compound & space group & case & functional & remark & result & experiment \\
\hline
InSBr & P3m1 & - & r²SCAN+rVV10 & - & crystallographic density D$_{x}$ 4.81 g/cm3; formation energy with respect to competing phases -3 meV/atom; energy of cohesion 3.28 eV per atom & - \\
Na$_{3}$NiF$_{6}$ & C2/m & - & r²SCAN+U & the magnetic order is undecided & magnetic moment 0.10 μB/atom & - \\
FrTlLu$_{2}$Se$_{4}$ & P$\bar{6}$m2 & - & HSEsol & - & E$_{f}$ -1.67 eV per atom & - \\
ScMnFe & Imma & - & r2SCAN meta-GGA & - & E$_{f}$ -0.06 eV per atom & - \\
Nb$_{3}$Al$_{2}$N & P4$_{1}$32 & - & r2SCAN meta-GGA & - & crystallographic density D$_{x}$ 6.61 g/cm3; formation energy with respect to competing phases -38 meV/atom; energy of cohesion 6.01 eV per atom; density of states at the Fermi energy 0.33 per eV per atom & density 6.61 g/cm³ (cubic, X-ray density from lattice parameter) \\
Be$_{4}$MnSe$_{5}$ & I$\bar{4}$ & - & r2SCAN meta-GGA & - & maximum magnetic moment on an individual atom 4.25 μB; spontaneous magnetization 0.00 T; energetic preference for ferromagnetism over the lowest-lying alternative ordering -3 meV per magnetic atom & - \\
KCu2As4 & I4/mmm & - & r2SCAN meta-GGA & - & mean atomic volume 22.3 A^3/atom & - \\
VC$_{2}$ & P6/mmm & nonmagnetic calculation & GGA-PBE & - & E$_{f}$ 0.75 eV per atom & - \\